LaCu2In2 (space group C2/m) was studied in PBEsol, where its G equals 22 GPa and its E equals 62 GPa.
Gd4O4Se3 (space group Amm2) was studied in r2SCAN+rVV10, where its G equals 33 GPa and its E equals 89 GPa.
Within r2SCAN+rVV10, hexagonal PrCsS2 (space group #194) is found to have a G of 24 GPa and an E of 62 GPa.
monoclinic InYS3 (space group #11) was studied in r2SCAN, where its G equals 16 GPa and its E equals 42 GPa.
orthorhombic Sn3Hg3La2 (space group #47) was studied in r2SCAN+rVV10, where its G equals 25 GPa and its E equals 67 GPa.
orthorhombic Cr2V3B6 (space group #65) was studied in r2SCAN, where its G equals 243 GPa and its E equals 575 GPa.